When the yttrium palladium silver silicide Y₂Pd₃AgSi₄ [P4̄m2, #115] is calculated with r2SCAN, the bulk modulus K is 134 GPa.

We ran r2SCAN on MgNiIrSn intermetallic [I4̄m2, #119] and found that its bare plasma frequency ω_pl is 5.63 eV, its r.m.s. Fermi speed is 7.38 ×10⁵ m/s, its ρ_0 × λ is 12.5 ×10⁻¹⁶ Ω m², its minimum unscreened plasma frequency is 4.40 eV, its maximum plasma frequency is 7.51 eV and its product of resistivity and electron mean free path along the most favourable axis is 7.12 ×10⁻¹⁶ Ω m².

We ran r2SCAN on the scandium americium tantalum oxide ScAm₂TaO₇ [Imma, #74] and found that its 3d-projected electron count per Sc site in the occupied bands is 1.1, its occupied Sc 3d band center relative to the valence band maximum is -4.52 eV, its 6d-projected electron count per Am site in the occupied bands is 1.1, its occupied Am 6d band center relative to the valence band maximum is -5.06 eV, its 5f-projected electron count per Am site in the occupied bands is 6.3 and its occupied Am 5f band center relative to the valence band maximum is -1.09 eV.

When LiNbO3-type ZnSnO3 [R3c] is calculated with HSE06, the calculated smallest direct gap is 3.15 eV, the calculated band gap including spin-orbit coupling is 3.14 eV and the calculated direct band gap with SOC is 3.14 eV. In the lab, it shows a band gap of 3.4 eV.